Calculated properties

| crystal | symmetry | system | theory | remark | result | experiment |
|---|---|---|---|---|---|---|
| BaCrF5 | P212121, #19 | - | HSE06, on the structure from r2SCAN | - | electronic dielectric constant 2.43 | - |
| Gd2Mn2C3 | C2/m, #12 | - | r2SCAN | - | density 8.02 g cm⁻³; decomposition energy ΔEd (compound minus competing phases) 32 meV/atom; E_coh 5.62 eV atom⁻¹; DOS(EF) 0.23 per eV per atom | - |
| ThFe2SiC | Cmcm, #63 | - | r2SCAN | - | shear modulus μ 90 GPa; Young's modulus (Y) 223 GPa | - |
| Ir3Se8 | R-3, #148 | - | r2SCAN | - | ρ(300 K) for 8 nm × 8 nm wire from r2SCAN 163.6 μΩ cm | - |
| La4O4Se3 | Amm2, #38 | - | r2SCAN+rVV10 | - | shear modulus μ 30 GPa; Young's modulus (Y) 81 GPa | - |
| TaWMo | Fmm2, #42 | (111)-oriented surface | r2SCAN | - | γ_surf 3.39 J/m² | - |
| rock-salt holmium monoselenide | Fm-3m, #225 | (100)-oriented surface | r2SCAN | - | E_vac − EF 2.75 eV | - |
| KNiSbO4 | C2, #5 | - | r2SCAN+U with the gap of HSE06, with independent particles | - | imaginary refractive index k of the film at 193 nm 0.51; film refractive index at 193 nm 2.04 | - |
| ErCu4Ge2 | P42/mnm, #136 | - | r2SCAN, for the best-conducting or the mean polarisation | above a zero of ε1 at 3.02 eV that is too damped to count | Epl of the lowest plasmon mode (best-conducting or average polarization) 16.65 eV | - |
| CuSbS | Pnma, #62 | - | r2SCAN | - | shear modulus μ 27 GPa; Young's modulus (Y) 70 GPa | - |
| NbV2P | P42/n, #86 | - | r2SCAN | - | TDDFT reflectance at 58.4 nm 31.1 %; TDDFT reflectance at 30.4 nm 0.95 %; TD-DFT optical penetration depth δp at λ = 58.4 nm 9.9 nm; TD-DFT optical penetration depth δp at λ = 30.4 nm 12.5 nm | - |
| olivine dimagnesium silicate | - | - | GW (G0W0@r2SCAN) | - | calculated bandgap 8.40 eV | band gap 8.7 eV (forsterite, 300 K, normal-incidence specular reflectance) |
| AgIn3As2Te2 | P-4m2, #115 | - | HSEsol | - | average volume per atom 30.1 Å3/atom | - |
| Dy6FeTe2 | P-62m, #189 | - | r2SCAN+rVV10 | - | formation energy per atom -0.72 eV atom⁻¹ | - |
| NbS | P-6m2 | - | r2SCAN | - | total magnetic moment per atom 0.00 Bohr magnetons per atom | - |
| Cd2Sn2As3P | C2, #5 | (201)-oriented surface | r2SCAN | - | γ_surf 0.63 J/m² | - |
| double perovskite Ba2ScTaO6 | Fm-3m, #225 | - | r2SCAN | - | density 7.09 g cm⁻³; decomposition energy ΔEd (compound minus competing phases) -103 meV/atom; E_coh 6.81 eV atom⁻¹ | - |
| Nb4Re2N | Fd-3m, #227 | - | r2SCAN | - | total magnetic moment per atom 0.00 Bohr magnetons per atom | - |
| Cr3Ta8O24 | Pmm2, #25 | - | r2SCAN+U | the magnetic order is undecided | maximum atomic magnetic moment μ_max 2.64 μ_B; μ0M 0.09 T; absolute spin polarisation at the Fermi level 1 %; energy advantage of parallel spin alignment over the best alternative arrangement -6 meV per magnetic atom | - |
| Ga2TeS2 | I41md | (103) surface | r2SCAN | - | γ_surf 0.57 J/m² | - |
| K2NaAs | P63/mmc, #194 | - | DD-r2SCANH with spin-orbit coupling | - | calculated bandgap 1.15 eV | - |
| Co7ZnN2 | Fm-3m, #225 | - | r2SCAN | - | maximum atomic magnetic moment μ_max 2.16 μ_B; μ0M 1.22 T; absolute spin polarisation at the Fermi level 57 %; energy advantage of parallel spin alignment over the best alternative arrangement 96 meV per magnetic atom | - |
| TaW2 | I4/mmm | spin-orbit: if heavy | Ziman's formula (on r2SCAN's electron-phonon coupling, with PBEsol's spin-orbit correction) | - | (1/ρ)(dρ/dT) of the phonon-limited resistivity at 300 K in r2SCAN with any SOC correction 0.367 % per K | - |
| chalcopyrite copper aluminium disulphide | I-42d, #122 | temperature: 600, carriers: electrons, doping: 19 | r2SCAN's bands with HSE06's correction to the gap (with spin-orbit coupling) | - | calculated E_gap with SO coupling 3.13 eV | CuAlS2 (chalcopyrite, I-42d): band gap 3.5 eV (298 K) |
| BiPt2Te3 | P-3m1, #164 | species: Te | r2SCAN+rVV10 | - | mean energy to give off all its Te as a solid 0.61 eV per Te atom; theoretical mass loss on complete release of Te 39.0 % | - |
| Th2TlH4 | I4/mcm | - | HSE06 with spin-orbit coupling | - | HSE06 energy gap without minus with spin-orbit interaction 0.00 eV | - |
| pyrite-type PbO2 | Pa-3 | - | Boltzmann equation in r2SCAN | without scattering by electrons | r2SCAN Boltzmann-transport lattice thermal conductivity anisotropy (highest/lowest direction) at 300 K 1.00; smallest principal value of the lattice thermal conductivity tensor at 300 K from the Boltzmann transport equation with r²SCAN 4.78 W/mK; κl,avg at T = 300 K (r²SCAN) 4.78 W/mK | - |
| K2Sb3Te6 | C2/m, #12 | - | r2SCAN+rVV10 | - | total magnetic moment per atom 0.00 Bohr magnetons per atom | - |
| Hf4Fe2In5 | Pbam, #55 | - | r2SCAN | - | shear modulus μ 49 GPa; Young's modulus (Y) 127 GPa | - |
| NaNi4P2 | P42/mnm, #136 | - | r2SCAN | - | formation energy per atom -0.49 eV atom⁻¹ | - |
| Li2AgIn | F-43m, #216 | - | r2SCAN | - | ρph(300 K) along the best-conducting direction (r2SCAN) 8.02 μΩ cm; r2SCAN electrical resistivity anisotropy ratio (max/min) 1.00; phonon contribution to the resistivity at 77 K (Ziman formula, r2SCAN meta-GGA) 1.39 μΩ cm; phonon-limited (1/ρ)(dρ/dT) at T = 300 K from r2SCAN 0.366 % per K; r2SCAN Drude scattering time τ at 300 K 10.7 fs; Drude plasma frequency calculated with r2SCAN 7.54 eV | - |
| WNi6Al | P4/mmm, #123 | (111)-oriented surface, NM calculation | r2SCAN | - | E_vac − EF 4.80 eV | - |